DFT results

SrMg2InGaN4 [P42/m] by Meep, on r2SCAN with the gap of HSE06 => wire-grid polarizer extinction ratio at 193 nm 39.3 dB, wire-grid transmittance T at λ = 193 nm 28 %
Ba2Re6S11 [R-3c], gap: G0W0, wavelength: 193, period: 100, width: 30, height: 150 by Meep, on r2SCAN with the gap of G0W0@r2SCAN => wire-grid polarizer extinction ratio at 193 nm 28.6 dB, wire-grid transmittance T at λ = 193 nm 28 %
PbSnO3 [R3c] by Meep, on r2SCAN+rVV10 with the gap of HSE06 => wire-grid polarizer extinction ratio at 193 nm 37.0 dB, wire-grid transmittance T at λ = 193 nm 16 %
spinel CaY2S4 by Meep, on r2SCAN with the gap of HSE06 => wire-grid polarizer extinction ratio at 193 nm 34.4 dB, wire-grid transmittance T at λ = 193 nm 25 %